Relaxed structures from a DFT study of a regular N atom near the interface of Si3N4 on Si(001)

They can include metastable forms and reference structures, such as a clean host or a free molecule. Learned potentials proposed many of the starting structures, and made any amorphous part.

A reaction's end (H19N72Si163, charge +1), relaxed in r2SCAN:
254
Lattice="11.5491 0 0 0 11.5491 0 0.5542 0.4135 28.1478" pbc="T T T"
N 6.865 3.531 0.021
N 11.402 5.017 0.088
Si 6.578 8.954 0.06
N 6.574 10.643 0.12
H 0.181 5.935 0.364
N 4.046 3.924 0.465
N 4.171 0.219 0.56
Si 9.713 0.453 0.86
Si 9.924 4.554 0.977
Si 9.725 8.459 0.979
Si 2.49 3.446 1.143
Si 5.649 3.797 1.216
Si 2.569 11.5 1.227
Si 2.823 7.714 1.322
Si 5.657 11.418 1.414
Si 5.218 7.828 1.545
Si 9.963 2.382 2.24
Si 2.137 5.654 2.346
Si 9.778 6.382 2.378
Si 5.894 5.804 2.509
Si 9.632 10.188 2.499
Si 5.996 1.919 2.581
Si 2.172 9.626 2.571
Si 2.262 1.788 2.694
Si 5.72 9.677 2.926
Si 8.032 2.161 3.739
Si 0.195 6.052 3.703
Si 0.205 2.143 3.794
Si 7.878 6.05 3.775
Si 0.11 9.882 3.773
Si 3.975 5.766 3.889
Si 7.821 9.843 3.964
Si 4.141 1.92 4.05
Si 3.845 9.73 4.22
Si 0.186 4.106 5.114
Si 7.931 4.08 5.124
Si 0.17 7.921 5.145
Si 0.166 0.222 5.201
Si 7.894 0.267 5.234
Si 7.854 7.881 5.249
Si 4.046 3.919 5.299
Si 3.951 7.696 5.319
Si 4.005 0.117 5.495
Si 9.83 4.057 6.521
Si 9.81 0.176 6.607
Si 2.065 4.029 6.566
Si 6.018 4.028 6.562
Si 2.024 7.845 6.616
Si 5.929 7.835 6.603
Si 9.812 7.858 6.557
Si 2.015 0.199 6.692
Si 6.011 0.182 6.689
Si 9.812 2.149 7.92
Si 9.813 5.947 7.94
Si 5.977 2.144 7.983
Si 2.038 2.151 7.988
Si 2.054 5.93 7.962
Si 5.965 5.928 7.962
Si 2.067 9.765 7.978
Si 5.971 9.752 7.978
Si 9.806 9.765 7.956
Si 7.909 2.148 9.32
Si 4.007 2.154 9.297
Si 7.886 5.946 9.313
Si 11.711 5.931 9.34
Si 4.007 5.956 9.289
Si 7.883 9.737 9.343
Si 4.018 9.773 9.309
Si 11.686 2.15 9.352
Si 11.716 9.743 9.355
Si 4.015 0.184 10.596
Si 7.89 0.182 10.605
Si 11.714 0.174 10.628
Si 3.997 4.069 10.682
Si 7.879 4.065 10.717
Si 11.714 4.06 10.744
Si 4.013 7.845 10.701
Si 7.87 7.817 10.741
Si 11.725 7.816 10.749
Si 5.948 0.222 11.923
Si 2.102 0.203 11.958
Si 5.912 4.085 12.044
Si 9.797 11.67 11.969
Si 2.11 4.079 12.098
Si 9.796 4.071 12.093
Si 2.117 7.831 12.123
Si 5.916 7.828 12.101
Si 9.794 7.783 12.109
Si 5.881 2.126 13.313
Si 9.805 2.058 13.268
Si 2.072 9.855 13.331
Si 5.974 9.869 13.279
Si 2.144 2.102 13.352
Si 9.794 9.757 13.356
Si 2.139 5.931 13.601
Si 5.88 5.913 13.56
Si 9.801 5.918 13.595
Si 7.852 2.019 14.528
Si 11.727 2.022 14.594
Si 4.044 10.02 14.574
Si 7.86 9.738 14.678
Si 11.707 9.778 14.715
Si 4.024 2.192 14.789
Si 7.809 5.847 14.92
Si 11.762 5.925 14.987
Si 4.024 5.928 15.115
Si 7.848 11.719 15.923
Si 4.12 8.221 15.979
Si 11.643 11.724 16.022
Si 4.011 0.28 16.126
Si 7.869 3.743 16.073
Si 11.721 3.792 16.095
Si 7.766 7.866 16.149
Si 11.842 7.977 16.247
Si 3.997 3.808 16.567
H 9.614 9.789 17.139
Si 9.683 0.681 17.282
Si 9.799 3.155 17.276
Si 9.741 8.298 17.302
Si 2.358 8.682 17.402
Si 6.026 11.702 17.384
Si 1.992 11.789 17.401
Si 5.906 8.534 17.47
Si 6.171 3.223 17.636
Si 1.814 3.314 17.729
N 6.071 10.137 18.185
N 2.112 10.25 18.269
N 1.629 1.644 18.484
N 6.279 1.555 18.45
N 2.771 7.445 18.567
H 6.38 6.667 18.802
N 5.662 7.387 18.757
N 9.813 4.001 18.869
N 6.656 4.34 18.941
N 1.347 4.534 18.941
H 11.581 7.19 18.92
H 6.813 10.102 18.896
N 4.026 5.112 19.446
Si 4.184 6.845 19.416
Si 9.928 11.157 19.397
N 11.133 9.892 19.451
Si 1.355 7.341 19.554
Si 9.83 8.71 19.605
Si 8.233 4.068 19.66
Si 11.339 4.254 19.75
Si 1.246 10.151 19.796
Si 0.782 1.372 20.044
N 8.748 10.072 20.114
N 10.671 0.867 20.236
Si 6.422 1.69 20.203
Si 5.381 4.311 20.186
Si 2.477 4.902 20.265
H 10.049 1.654 20.39
N 7.834 2.617 20.605
N 1.631 8.74 20.573
N 5.114 2.714 20.696
N 0.51 2.93 20.653
N 1.748 6.337 20.832
N 1.593 11.542 20.814
H 3.99 10.204 20.894
N 9.306 7.758 20.986
H 6.119 8.666 21.029
N 8.396 5.046 21.081
N 4.161 7.183 21.199
N 10.957 5.072 21.265
N 5.998 0.568 21.5
Si 2.581 7.726 21.542
H 6.526 5.799 21.609
Si 8.343 9.205 21.574
N 5.791 5.106 21.672
Si 9.597 6.144 21.67
N 6.619 9.216 21.728
N 3.097 4.386 21.82
N 3.993 10.399 21.897
Si 11.255 3.493 22.035
Si 8.304 3.585 21.983
Si 4.897 1.806 22.147
Si 4.295 5.71 22.215
Si 2.667 11.492 22.212
Si 5.71 10.579 22.279
N 3.182 1.586 22.366
N 9.793 2.777 22.376
H 11.598 8.753 22.448
Si 2.513 3.119 22.834
H 11.028 11.547 22.772
N 11.32 7.998 23.066
N 2.42 8.092 23.132
N 0.828 3.051 23.213
N 8.954 9.529 23.217
N 9.295 6.415 23.412
N 7.999 3.803 23.701
N 8.228 0.943 23.837
N 5.45 2.042 23.81
Si 9.817 8.076 23.81
N 2.117 10.853 23.817
N 10.893 11.501 23.783
Si 9.115 2.417 23.893
N 4.22 5.951 23.924
Si 1.111 7.467 23.953
N 6.07 10.826 23.994
N 1.353 5.828 24.145
Si 9.202 11.067 24.12
H 4.456 7.926 24.224
Si 2.706 9.268 24.309
Si 6.594 0.889 24.43
N 3.076 3.534 24.383
Si 8.396 5.32 24.472
H 0.588 5.31 24.566
N 4.325 8.82 24.688
Si 0.812 11.567 24.715
Si 11.994 2.753 24.832
Si 2.829 5.212 24.758
N 7.05 6.296 24.886
Si 5.5 5.639 25.019
N 10.288 2.491 25.068
Si 4.473 2.802 25.061
N 1.411 8.524 25.341
Si 5.58 9.771 25.276
N 1.297 1.474 25.52
N 10.104 8.39 25.551
N 5.245 4.137 25.792
N 8.86 10.828 25.836
N 11.949 4.072 25.911
N 9.121 4.873 26.003
N 11.694 10.796 26.149
H 10.692 11.095 26.114
N 6.603 1.002 26.179
Si 10.306 3.706 26.249
N 3.941 1.717 26.295
N 6.999 8.839 26.267
Si 11.638 9.007 26.272
Si 8.804 9.203 26.344
Si 6.777 7.071 26.443
N 2.821 5.334 26.501
N 4.77 10.574 26.512
N 5.201 6.518 26.574
Si 2.327 1.707 26.921
Si 5.057 0.628 26.991
H 4.093 10.015 27.015
Si 8.02 11.932 27.027
Si 4.452 5.06 27.077
Si 1.425 4.56 27.165
H 10.249 3.239 27.631
Si 8.594 5.078 27.674
N 7.81 6.582 27.679
N 9.112 1.278 27.864
N 2.069 3.154 27.926
Si 12.031 11.078 27.936
N 2.073 11.834 27.946
H 2.997 8.319 28.038
N 11.621 9.266 28.016
H 7.741 2.976 28.102
H 8.389 7.304 28.093
N 8.862 9.007 28.054

A reaction's end (H19N72Si163, charge +1), relaxed in HSE06:
254
Lattice="11.5491 0 0 0 11.5491 0 0.5542 0.4135 28.1478" pbc="T T T"
N 6.872 3.531 0.027
Si 6.571 8.944 0.045
N 11.413 4.993 0.107
N 6.562 10.632 0.115
H 0.171 5.923 0.358
N 4.053 3.93 0.466
N 4.166 0.214 0.559
Si 9.703 0.444 0.864
Si 9.926 4.543 0.979
Si 9.721 8.459 0.969
Si 2.5 3.446 1.142
Si 5.653 3.797 1.216
Si 2.566 11.499 1.225
Si 2.83 7.71 1.341
Si 5.65 11.409 1.41
Si 5.222 7.824 1.554
Si 9.959 2.374 2.241
Si 2.142 5.647 2.349
Si 9.782 6.377 2.374
Si 5.899 5.8 2.513
Si 9.633 10.182 2.499
Si 5.994 1.912 2.577
Si 2.178 9.627 2.578
Si 2.265 1.787 2.693
Si 5.72 9.674 2.928
Si 8.03 2.154 3.739
Si 0.198 6.047 3.702
Si 0.205 2.14 3.792
Si 7.884 6.047 3.776
Si 0.113 9.878 3.773
Si 3.978 5.763 3.889
Si 7.822 9.84 3.964
Si 4.143 1.917 4.051
Si 3.848 9.731 4.225
Si 0.187 4.103 5.113
Si 7.933 4.075 5.123
Si 0.174 7.918 5.143
Si 0.168 0.219 5.2
Si 7.897 0.263 5.234
Si 7.857 7.878 5.249
Si 4.049 3.917 5.3
Si 3.954 7.693 5.317
Si 4.009 0.117 5.499
Si 9.832 4.053 6.521
Si 9.813 0.173 6.607
Si 2.067 4.027 6.565
Si 6.021 4.025 6.562
Si 2.027 7.842 6.614
Si 5.932 7.832 6.602
Si 9.816 7.854 6.556
Si 2.016 0.198 6.692
Si 6.016 0.18 6.69
Si 9.815 2.146 7.921
Si 9.816 5.944 7.939
Si 5.98 2.143 7.983
Si 2.04 2.15 7.989
Si 2.056 5.928 7.961
Si 5.968 5.925 7.961
Si 5.974 9.749 7.978
Si 2.069 9.762 7.977
Si 9.809 9.762 7.956
Si 7.912 2.147 9.32
Si 4.01 2.151 9.296
Si 7.888 5.944 9.313
Si 11.714 5.929 9.339
Si 4.01 5.953 9.287
Si 7.886 9.734 9.343
Si 4.021 9.77 9.308
Si 11.688 2.148 9.352
Si 11.719 9.741 9.355
Si 4.018 0.181 10.595
Si 7.892 0.179 10.604
Si 11.716 0.172 10.627
Si 4 4.067 10.681
Si 7.882 4.063 10.717
Si 11.717 4.059 10.744
Si 4.016 7.842 10.7
Si 7.872 7.814 10.742
Si 11.728 7.814 10.749
Si 5.95 0.219 11.923
Si 2.105 0.201 11.956
Si 5.915 4.083 12.044
Si 9.799 11.669 11.968
Si 2.112 4.077 12.096
Si 9.798 4.071 12.093
Si 2.12 7.827 12.122
Si 5.918 7.825 12.102
Si 9.796 7.781 12.109
Si 5.883 2.123 13.312
Si 9.808 2.058 13.266
Si 2.074 9.853 13.329
Si 5.977 9.867 13.279
Si 2.146 2.1 13.35
Si 9.795 9.756 13.356
Si 2.141 5.928 13.6
Si 5.882 5.91 13.561
Si 9.802 5.917 13.595
Si 7.855 2.02 14.527
Si 11.729 2.022 14.592
Si 4.045 10.017 14.571
Si 7.862 9.738 14.681
Si 11.708 9.777 14.712
Si 4.025 2.187 14.787
Si 7.812 5.846 14.922
Si 11.764 5.924 14.986
Si 4.025 5.92 15.113
Si 7.85 11.722 15.924
Si 4.119 8.216 15.974
Si 11.646 11.724 16.017
Si 4.014 0.277 16.125
Si 7.867 3.739 16.077
Si 11.721 3.79 16.095
Si 7.77 7.868 16.15
Si 11.844 7.979 16.244
Si 3.996 3.802 16.564
H 9.623 9.807 17.131
Si 9.69 0.68 17.275
Si 9.8 3.15 17.277
Si 9.746 8.314 17.298
Si 2.357 8.683 17.397
Si 6.029 11.703 17.385
Si 1.993 11.788 17.398
Si 5.903 8.534 17.465
Si 6.169 3.215 17.641
Si 1.813 3.309 17.729
N 6.08 10.136 18.174
N 2.113 10.249 18.261
N 1.63 1.642 18.478
N 6.275 1.554 18.455
N 2.768 7.443 18.559
N 5.65 7.387 18.749
H 6.37 6.673 18.802
N 9.811 3.992 18.869
N 6.653 4.334 18.942
N 1.344 4.527 18.942
H 11.582 7.202 18.899
H 6.822 10.098 18.88
N 4.022 5.109 19.442
Si 4.176 6.842 19.413
N 11.143 9.886 19.441
Si 9.942 11.151 19.386
Si 1.355 7.342 19.544
Si 9.839 8.71 19.604
Si 8.231 4.064 19.66
Si 11.336 4.245 19.749
Si 1.254 10.15 19.789
Si 0.789 1.369 20.036
N 8.766 10.069 20.11
N 10.682 0.861 20.222
Si 6.418 1.7 20.206
Si 5.378 4.311 20.186
Si 2.474 4.903 20.261
H 10.062 1.644 20.394
N 7.83 2.623 20.609
N 1.635 8.738 20.564
N 5.112 2.716 20.702
N 0.51 2.924 20.652
N 1.741 6.337 20.823
N 1.603 11.541 20.806
H 3.987 10.191 20.912
N 9.313 7.761 20.986
H 6.13 8.681 21.027
N 8.396 5.047 21.078
N 4.153 7.177 21.194
N 10.953 5.063 21.262
N 5.999 0.577 21.504
Si 2.575 7.719 21.536
H 6.526 5.794 21.604
Si 8.354 9.211 21.571
N 5.786 5.108 21.666
Si 9.597 6.144 21.67
N 6.63 9.235 21.719
N 3.094 4.388 21.815
N 3.998 10.408 21.908
Si 11.254 3.489 22.032
Si 8.31 3.588 21.981
Si 4.897 1.807 22.152
Si 4.289 5.706 22.208
Si 2.668 11.497 22.21
Si 5.716 10.589 22.281
N 3.182 1.59 22.365
N 9.793 2.77 22.37
H 11.602 8.727 22.437
Si 2.512 3.122 22.829
H 11.02 11.557 22.781
N 11.321 7.985 23.064
N 2.417 8.092 23.126
N 0.829 3.058 23.211
N 8.962 9.534 23.213
N 9.287 6.42 23.409
N 8.011 3.805 23.697
N 8.229 0.947 23.849
N 5.447 2.038 23.814
Si 9.817 8.079 23.802
N 2.107 10.86 23.808
N 10.886 11.511 23.79
Si 9.121 2.417 23.892
N 4.221 5.947 23.919
Si 1.113 7.466 23.956
N 6.077 10.824 23.996
Si 9.2 11.068 24.125
N 1.361 5.831 24.16
H 4.44 7.931 24.231
Si 2.698 9.278 24.296
Si 6.594 0.887 24.435
N 3.074 3.529 24.382
Si 8.399 5.32 24.471
H 0.601 5.314 24.589
N 4.315 8.831 24.685
Si 0.807 11.574 24.714
Si 12.002 2.76 24.831
Si 2.836 5.207 24.761
N 7.048 6.285 24.89
Si 5.495 5.636 25.017
N 10.296 2.505 25.061
Si 4.468 2.794 25.062
N 1.404 8.537 25.33
Si 5.578 9.771 25.275
N 1.298 1.477 25.52
N 10.101 8.397 25.543
N 5.235 4.136 25.788
N 8.853 10.826 25.837
N 11.954 4.074 25.916
N 9.126 4.879 26.003
N 11.689 10.805 26.147
H 10.69 11.102 26.112
N 6.6 0.996 26.181
Si 10.31 3.711 26.249
N 3.941 1.708 26.295
N 6.996 8.834 26.268
Si 11.631 9.019 26.26
Si 8.802 9.202 26.341
Si 6.776 7.063 26.441
N 2.823 5.328 26.504
N 4.774 10.566 26.517
N 5.2 6.512 26.567
Si 2.33 1.703 26.923
Si 5.058 0.62 26.993
H 4.087 10.011 27.006
Si 8.014 11.924 27.031
Si 4.452 5.055 27.075
Si 1.432 4.551 27.171
H 10.236 3.228 27.628
Si 8.595 5.078 27.672
N 7.805 6.58 27.683
N 9.103 1.266 27.872
N 2.083 3.15 27.928
Si 12.023 11.079 27.933
N 2.065 11.835 27.95
N 8.856 9.001 28.048
N 11.612 9.272 28.004
H 7.748 2.977 28.109
H 8.388 7.306 28.082
H 3.004 8.314 28.059
